{"compound": "Y4SiAsTe2", "space_group": "P2/m", "method": "r2SCAN+rVV10", "11 component of the elastic stiffness tensor in Voigt notation [GPa]": 132, "12 component of the elastic stiffness tensor in Voigt notation [GPa]": 35.0, "13 component of the elastic stiffness tensor in Voigt notation [GPa]": 47.7, "22 component of the elastic stiffness tensor in Voigt notation [GPa]": 131, "23 component of the elastic stiffness tensor in Voigt notation [GPa]": 47.9, "33 component of the elastic stiffness tensor in Voigt notation [GPa]": 115}
{"compound": "CsPuTe₂ (cesium plutonium telluride)", "space_group": "R-3m", "method": "HSE06", "theoretical smallest valence-to-conduction band separation at the same k-point [eV]": 1.95}
{"compound": "C₁₅H₂₂AlNO", "space_group": "P-1", "method": "r2SCAN+rVV10", "energy separation ΔE to the next valence band [eV]": 0.05}
{"compound": "NaCuScCl5", "space_group": "C2/c", "method": "r2SCAN", "density-of-states mass of conduction electrons [m0]": 1.8, "NC (300 K) [per cm³]": 6e+19, "energy distance from the lowest conduction band to the next [eV]": 0.15, "mh [m0]": 7.0, "valence-band density-of-states effective mass [m0]": 6.3, "Nv at 300 K [per cm³]": 4e+20}
{"compound": "intermetallic Ca₅AuSn₄", "space_group": "P4/mmm", "method": "r2SCAN", "avg. Bader charge (Ca) [e]": 1.33, "avg. Bader charge (Au) [e]": -1.40, "avg. Bader charge (Sn) [e]": -1.32}
{"compound": "Rb₃Tl₃ZnF₈ (rubidium thallium zinc fluoride)", "space_group": "R-3m", "method": "r2SCAN", "mean atomic volume [Å³/atom]": 22}
{"compound": "Sn₄(PO₄)₃", "space_group": "R3c", "method": "r2SCAN", "5s orbital population per Sn atom (occupied states)": 1.5, "band center ε_5s − EF of occupied Sn states [eV]": -3.94, "5p orbital population per Sn atom (occupied states)": 1.2, "band center ε_5p − EF of occupied Sn states [eV]": -3.39, "3p orbital population per P atom (occupied states)": 1.0, "band center ε_3p − EF of occupied P states [eV]": -5.93}
{"compound": "intermetallic Mg₃Pd₄Zn₄", "space_group": "I4/mmm", "method": "r2SCAN", "CIE L*": 86, "a* value": 3, "b*": 15, "CIELAB chroma C*": 16}
{"compound": "Cr2BrCl3", "space_group": "Pm", "method": "r2SCAN+U+rVV10", "mean atoms-in-molecules (AIM) basin volume for Cr [Å^3]": 12.0, "mean atoms-in-molecules (AIM) basin volume for Br [Å^3]": 32.3, "mean atoms-in-molecules (AIM) basin volume for Cl [Å^3]": 28.7}
{"compound": "YIrPO", "space_group": "P4/nmm", "method": "r2SCAN", "real part ε1 of the complex permittivity for 633 nm light": 7.4, "ε″(633 nm)": 6.4}
{"compound": "K₆CoSe₄ (potassium cobalt selenide)", "space_group": "P6₃mc", "method": "r2SCAN+rVV10", "Vzz(Co) [×10²¹ V/m²]": -0.49, "EFG asymmetry parameter η at the Co site": 0.00, "Co quadrupolar coupling magnitude [MHz]": 5.03, "frequency of the uppermost Co NQR line [MHz]": 1.08}
{"compound": "Ti4CoSb2", "space_group": "I4/mcm", "method": "r2SCAN", "avg. Bader charge (Ti) [e]": 1.13, "avg. Bader charge (Co) [e]": -1.77, "avg. Bader charge (Sb) [e]": -1.37}
{"compound": "intermetallic La₂Pt₁₅Au₂", "space_group": "R-3m", "method": "r2SCAN", "avg. Bader charge (La) [e]": 1.82, "avg. Bader charge (Pt) [e]": -0.24, "avg. Bader charge (Au) [e]": -0.02}
{"compound": "intermetallic SrRh₃Cu₂", "space_group": "P6/mmm", "method": "r2SCAN", "volume-normalized absorption cross section of a small nanosphere in water (400–700 nm) [μm²/μm³]": 17, "volume-normalized absorption cross section of a small nanosphere in water (700–1350 nm) [μm²/μm³]": 3.3}
{"compound": "intermetallic TiNb₂Sn", "space_group": "Ama2", "method": "r2SCAN", "Nb–Nb nearest-neighbor distance [Å]": 2.62, "nearest-neighbour bond length d(Ti–Nb) [Å]": 2.62, "nearest-neighbour bond length d(Ti–Sn) [Å]": 2.93}
{"compound": "NiSn(SO4)2", "space_group": "C2/m", "method": "r2SCAN+U", "T_ord (mean field) [K]": 9.1, "θCW [K]": -9.2, "magnon bandwidth [meV]": 2.4, "spin-wave velocity vsw (maximum) [km s⁻¹]": 1.9}